## orthorhombic BiSbS3 (space group Pnma)
r2SCAN+rVV10 results
average Bader volume per Bi atom: 23.1 Å3
average Bader volume per Sb atom: 22.7 Å3
average Bader volume per S atom: 29.1 Å3

## tetragonal Zr2Pd2Cu2GaAl (space group P-4m2)
DFT-r2SCAN results
formation enthalpy: -0.59 eV/atom

## La6Ir3Ag (space group P21/m)
DFT-r2SCAN results
elastic constant C44: 11.9 GPa
elastic constant C55: 13.3 GPa
elastic constant C66: 19.6 GPa
elastic constant C15: 0.4 GPa
elastic constant C25: 2.8 GPa
elastic constant C35: 10.9 GPa

## tetragonal YPt5Al2 (space group I4/mmm)
DFT-r2SCAN results
reflectivity at 450 nm: 55 %
reflectivity at 550 nm: 52 %
reflectivity at 633 nm: 50 %
reflectivity at 650 nm: 50 %

## tetragonal ScIr3 (space group I4/mmm), 193Ir Mössbauer spectroscopy
DFT-r2SCAN results
mean IS (vs. metallic Ir): 0.61 mm/s

## tetragonal LiAc2CoO6 (space group I4/mmm)
r2SCAN+U results
ab-plane effective electron mass: 3.0 mₑ
c-axis electron effective mass: 5.4 mₑ

## tetragonal YFeRhGe2 (space group I-4m2)
DFT-r2SCAN results
ħω_p: 1.92 eV
rms band velocity at the Fermi level: 2.70 ×10⁵ m/s
bulk resistivity × electron mean free path: 38.6 ×10⁻¹⁶ Ω m²
ωp,min: 1.78 eV
plasma frequency along the direction where it is highest: 2.17 eV
ρ0λ along the best axis: 29.0 ×10⁻¹⁶ Ω m²

## Y3Ag (space group Pnma)
DFT-r2SCAN results
electron occupation of the 4d subshell per yttrium atom: 2.1
Y 4d-band center vs. EF (occupied states): -1.10 eV
electron occupation of the 4d subshell per silver atom: 9.7
Ag 4d-band center vs. EF (occupied states): -5.34 eV